crystal  symmetry  functional  result
Sc3Au2Zn  P4/mmm  MACE-MPA-0 (machine-learned potential)  elastic stiffness constant C44 49.58 GPa; Hill-averaged Poisson ratio 0.278; isotropic aggregate V_P 3.923 km/s; transverse sound velocity v_t of the polycrystalline aggregate 2.176 km/s; Θ_D (elastic) 268.5 K
Ti2PtCuAl2 intermetallic  P-6m2  EAM (force field)  elastic stiffness constant C44 8.67 GPa; Hill-averaged Poisson ratio 0.403; isotropic aggregate V_P 4.125 km/s; transverse sound velocity v_t of the polycrystalline aggregate 1.662 km/s; Θ_D (elastic) 222.6 K
HfNiSi (hafnium nickel silicide)  P4/nmm  PET-OMat-S (machine-learned potential)  elastic stiffness constant C44 101.3 GPa; Hill-averaged Poisson ratio 0.277; isotropic aggregate V_P 5.321 km/s; transverse sound velocity v_t of the polycrystalline aggregate 2.957 km/s; Θ_D (elastic) 398.6 K
Br5 Rb2 S1 Ta1  I4mm  PET-OMat-S+D3(BJ) (machine-learned potential)  elastic stiffness constant C44 9.12 GPa; Hill-averaged Poisson ratio 0.281; isotropic aggregate V_P 2.333 km/s; transverse sound velocity v_t of the polycrystalline aggregate 1.287 km/s; Θ_D (elastic) 134.9 K
Cd3 Se2 Te3 Zn2  R3m  PBEsol  elastic stiffness constant C44 14.81 GPa; Hill-averaged Poisson ratio 0.339; isotropic aggregate V_P 3.502 km/s; transverse sound velocity v_t of the polycrystalline aggregate 1.729 km/s; Θ_D (elastic) 187.6 K
TaRu5Al4 intermetallic  P4/mmm  PET-MAD-S 1.6 (machine-learned potential)  elastic stiffness constant C44 107.7 GPa; Hill-averaged Poisson ratio 0.266; isotropic aggregate V_P 6.112 km/s; transverse sound velocity v_t of the polycrystalline aggregate 3.453 km/s; Θ_D (elastic) 476.1 K
Mo2TaW2N5 (molybdenum tantalum tungsten nitride)  P3m1  MACE-MPA-0 (machine-learned potential)  elastic stiffness constant C44 153.8 GPa; Hill-averaged Poisson ratio 0.316; isotropic aggregate V_P 6.983 km/s; transverse sound velocity v_t of the polycrystalline aggregate 3.623 km/s; Θ_D (elastic) 558.0 K
Al3 As1 P2  P6_3mc  GFN1-xTB (tight binding)  elastic stiffness constant C44 27.79 GPa; Hill-averaged Poisson ratio 0.288; estimated Vickers hardness (empirical correlation) 5.148 GPa; isotropic aggregate V_P 6.384 km/s; transverse sound velocity v_t of the polycrystalline aggregate 3.483 km/s; Θ_D (elastic) 416.2 K
Ru4PtAl5  P4/mmm  PET-OMat-S (machine-learned potential)  elastic stiffness constant C44 108.5 GPa; Hill-averaged Poisson ratio 0.292; isotropic aggregate V_P 5.979 km/s; transverse sound velocity v_t of the polycrystalline aggregate 3.241 km/s; Θ_D (elastic) 449.6 K
Au3In intermetallic  Pm-3m  PBEsol  elastic stiffness constant C44 23.06 GPa; Hill-averaged Poisson ratio 0.438; isotropic aggregate V_P 3.189 km/s; transverse sound velocity v_t of the polycrystalline aggregate 1.057 km/s; Θ_D (elastic) 136.8 K
TaWTiRu intermetallic  F-43m  LDA  elastic stiffness constant C44 75.59 GPa; Hill-averaged Poisson ratio 0.346; isotropic aggregate V_P 5.151 km/s; transverse sound velocity v_t of the polycrystalline aggregate 2.499 km/s; Θ_D (elastic) 339.7 K
Mg4PdTl intermetallic  I422  PET-OMat-S (machine-learned potential)  elastic stiffness constant C44 18.17 GPa; Hill-averaged Poisson ratio 0.389
SrIn2H2 (strontium indium hydride)  P-3m1  PET-OMat-S (machine-learned potential)  elastic stiffness constant C44 22.55 GPa; Hill-averaged Poisson ratio 0.229; isotropic aggregate V_P 3.475 km/s; transverse sound velocity v_t of the polycrystalline aggregate 2.061 km/s; Θ_D (elastic) 251.1 K
LaPtGa3 intermetallic  I4mm  PET-OMAD-S (machine-learned potential)  elastic stiffness constant C44 31.38 GPa; Hill-averaged Poisson ratio 0.351; isotropic aggregate V_P 3.763 km/s; transverse sound velocity v_t of the polycrystalline aggregate 1.803 km/s; Θ_D (elastic) 224.2 K
RhNiMg2 intermetallic  P4/mmm  MACE-MPA-0 (machine-learned potential)  elastic stiffness constant C44 70.72 GPa; Hill-averaged Poisson ratio 0.294; isotropic aggregate V_P 5.188 km/s; transverse sound velocity v_t of the polycrystalline aggregate 2.800 km/s; Θ_D (elastic) 379.2 K
S2 Te5 Zn7  R3m  PET-MAD-S 1.6 (machine-learned potential)  elastic stiffness constant C44 23.80 GPa; Hill-averaged Poisson ratio 0.284; isotropic aggregate V_P 4.067 km/s; transverse sound velocity v_t of the polycrystalline aggregate 2.232 km/s; Θ_D (elastic) 250.4 K
MgHg2Zn3O6 (magnesium mercury zinc oxide)  P3m1  PBEsol  elastic stiffness constant C44 13.01 GPa; Hill-averaged Poisson ratio 0.412; isotropic aggregate V_P 4.429 km/s; transverse sound velocity v_t of the polycrystalline aggregate 1.710 km/s; Θ_D (elastic) 243.3 K
WRh2Cu intermetallic  I4/mmm  PET-OMat-S (machine-learned potential)  elastic stiffness constant C44 136.3 GPa; Hill-averaged Poisson ratio 0.312; isotropic aggregate V_P 5.390 km/s; transverse sound velocity v_t of the polycrystalline aggregate 2.819 km/s; Θ_D (elastic) 390.2 K
ZrSn2Ga intermetallic  I4/mmm  LDA  elastic stiffness constant C44 13.26 GPa
C1 Hf2 N3 Ti2  P4mm  PET-OMat-S (machine-learned potential)  elastic stiffness constant C44 134.3 GPa; Hill-averaged Poisson ratio 0.237; isotropic aggregate V_P 6.907 km/s; transverse sound velocity v_t of the polycrystalline aggregate 4.054 km/s; Θ_D (elastic) 602.3 K
GaB2NSb2  P3m1  PET-OMAD-S (machine-learned potential)  elastic stiffness constant C44 46.60 GPa; Hill-averaged Poisson ratio 0.248; isotropic aggregate V_P 5.489 km/s; transverse sound velocity v_t of the polycrystalline aggregate 3.178 km/s; Θ_D (elastic) 417.3 K
CsLaTe2O8  P-3m1  MACE-MPA-0 (machine-learned potential)  elastic stiffness constant C44 12.31 GPa; Hill-averaged Poisson ratio 0.229; isotropic aggregate V_P 2.929 km/s; transverse sound velocity v_t of the polycrystalline aggregate 1.736 km/s; Θ_D (elastic) 197.4 K
Y2Rh3Cu intermetallic  R-3m  MACE-MPA-0 (machine-learned potential)  elastic stiffness constant C44 32.24 GPa; Hill-averaged Poisson ratio 0.355; isotropic aggregate V_P 4.559 km/s; transverse sound velocity v_t of the polycrystalline aggregate 2.159 km/s; Θ_D (elastic) 276.8 K
SnSi9 (tin silicide)  R3m  PBEsol  elastic stiffness constant C44 45.95 GPa; Hill-averaged Poisson ratio 0.261; estimated Vickers hardness (empirical correlation) 7.236 GPa; isotropic aggregate V_P 7.146 km/s; transverse sound velocity v_t of the polycrystalline aggregate 4.066 km/s; Θ_D (elastic) 485.6 K
Ta3HfW2  P4/mmm  PET-OMat-S (machine-learned potential)  elastic stiffness constant C44 46.06 GPa; Hill-averaged Poisson ratio 0.371; isotropic aggregate V_P 3.882 km/s; transverse sound velocity v_t of the polycrystalline aggregate 1.760 km/s; Θ_D (elastic) 225.0 K
In2SnSe  I-42d  r2SCAN  elastic stiffness constant C44 23.30 GPa; Hill-averaged Poisson ratio 0.313; isotropic aggregate V_P 3.445 km/s; transverse sound velocity v_t of the polycrystalline aggregate 1.796 km/s; Θ_D (elastic) 186.2 K
As1 In8 P7  R3m  PET-OMAD-S (machine-learned potential)  elastic stiffness constant C44 26.72 GPa; Hill-averaged Poisson ratio 0.291; estimated Vickers hardness (empirical correlation) 4.630 GPa; isotropic aggregate V_P 4.619 km/s; transverse sound velocity v_t of the polycrystalline aggregate 2.507 km/s; Θ_D (elastic) 282.0 K
CaZrZnGa  F-43m  PBEsol  elastic stiffness constant C44 58.09 GPa; orientationally averaged unscreened plasma frequency 3.857 eV; direction-averaged resistivity scaling figure of merit (ρ_0λ) 12.97 10⁻¹⁶ Ω m²; Hill-averaged Poisson ratio 0.274; isotropic aggregate V_P 4.777 km/s; transverse sound velocity v_t of the polycrystalline aggregate 2.663 km/s
Cs4 Cu1 K1 O2 Se1  P4/mmm  MACE-MPA-0+D3(BJ) (machine-learned potential)  elastic stiffness constant C44 7.37 GPa; Hill-averaged Poisson ratio 0.309; isotropic aggregate V_P 3.073 km/s; transverse sound velocity v_t of the polycrystalline aggregate 1.615 km/s; Θ_D (elastic) 166.1 K
NaAlS2 (sodium aluminum sulfide)  R-3m  PET-OMAD-S (machine-learned potential)  elastic stiffness constant C44 32.55 GPa; Hill-averaged Poisson ratio 0.229; isotropic aggregate V_P 6.507 km/s; transverse sound velocity v_t of the polycrystalline aggregate 3.857 km/s; Θ_D (elastic) 487.5 K
Lu2InSe (lutetium indium selenide)  R-3m  PET-MAD-S 1.6 (machine-learned potential)  elastic stiffness constant C44 51.74 GPa; Hill-averaged Poisson ratio 0.311; isotropic aggregate V_P 3.300 km/s; transverse sound velocity v_t of the polycrystalline aggregate 1.728 km/s; Θ_D (elastic) 198.4 K
Ge2 Te2 Ti1 Zr1  P4mm  PBEsol  elastic stiffness constant C44 79.55 GPa; Hill-averaged Poisson ratio 0.226; isotropic aggregate V_P 5.033 km/s; transverse sound velocity v_t of the polycrystalline aggregate 2.995 km/s; Θ_D (elastic) 364.1 K